Calculated properties

HSEsol gives ZrPdNiGa [F-43m] a DOS near EF (about ±0.2 eV) of 0.555 states/eV per atom and a mean carrier speed at the Fermi energy of 4.265 10⁵ m/s.
WC predicts that CaZrP [P4/nmm] has a DOS near EF (about ±0.2 eV) of 0.338 states/eV per atom.
mBEEF predicts that RuB2 [Pmmn] (+2.25% shear strain between [001] and [100]) has a DOS near EF (about ±0.2 eV) of 0.183 states/eV per atom, an energy difference ΔE with respect to the unstrained lattice of 1.442 meV per atom and a τ of 2.409 GPa.
LDA gives Y2SiS [P4/mmm] (on the lattice of Y2SiSe) a DOS near EF (about ±0.2 eV) of 0.210 states/eV per atom and a mean carrier speed at the Fermi energy of 5.585 10⁵ m/s.